When the Zr3Sr4O10 (101) surface (Fmm2, #42) is calculated with DFT-r2SCAN, the surface energy σ is 1.11 J/m². We ran DFT-r2SCAN on Ta4MoFe (P-3m1) and found that its ⟨ε2^inter⟩ (λ = 800–2500 nm) is 67.5, its average C_abs/V of a small sphere in water (λ = 700–1350 nm) is 3.3 μm² per μm³ and its average C_abs/V of a small sphere in water (λ = 400–700 nm) is 12.5 μm² per μm³. When Li2KBO3 (Pnma, #62) is calculated with r2SCAN+rVV10, the magnetic moment per atom is 0.00 μB/atom. When VLiF4 (P2_1/c, #14) is calculated with DFT-r2SCAN (remark: the magnetic order is undecided), the magnetic moment per atom is 0.33 μB/atom. In experiments on SnCdSrSe4 (orthorhombic), the density is 5.196 g/cm³ (X-ray density). When SnCdSrSe4 (Ama2, #40) is calculated with r2SCAN+rVV10, the volumetric mass density is 5.17 g/cm^3, the formation energy with respect to competing phases is -2 meV/atom and the cohesive energy is 3.59 eV per atom. We ran DFT-r2SCAN on the Hg4SeS3 (210) surface (P-43m, #215) and found that its surface energy σ is 0.27 J/m². When SrMgPd (P21/c) is calculated with DFT-r2SCAN, the ⟨ε2^inter⟩ (λ = 800–2500 nm) is 35.9, the average C_abs/V of a small sphere in water (λ = 700–1350 nm) is 5.5 μm² per μm³ and the average C_abs/V of a small sphere in water (λ = 400–700 nm) is 34.8 μm² per μm³. We ran DFT-r2SCAN on Cr2AgTe4 (Fd-3m, #227) and found that its ⟨ε2^inter⟩ (λ = 800–2500 nm) is 12.3, its average C_abs/V of a small sphere in water (λ = 700–1350 nm) is 9.1 μm² per μm³ and its average C_abs/V of a small sphere in water (λ = 400–700 nm) is 13.3 μm² per μm³.